Calculations on SnGeTe$_2$ in #26 with Boltzmann equation in r²SCAN+rVV10 yield a proportion of κ$_L$ due to wave-like phonon tunnelling at room temperature (Boltzmann equation, r2SCAN) of 4.25 %, a ratio of largest to smallest principal lattice thermal conductivity at room temperature from the phonon Boltzmann equation at the r²SCAN level of 3.84, a minimum over directions of the lattice thermal conductivity κ$_l$ at room temperature from r2SCAN Boltzmann transport of 0.72 W/m-K, a ⟨Γ/ω⟩ (phonon BTE, r2SCAN, 300 K) of 1.68 % and a directionally averaged lattice thermal conductivity κ$_L$ at room temperature from the r2SCAN phonon BTE of 1.61 W/m-K.
With r²SCAN+rVV10, we obtain for ZnSi$_2$Te in #160 (temperature: 300) a lattice thermal conductivity κ$_L$ in the c direction at room temperature from the phonon BTE with the r2SCAN functional of 15.24 W/m-K.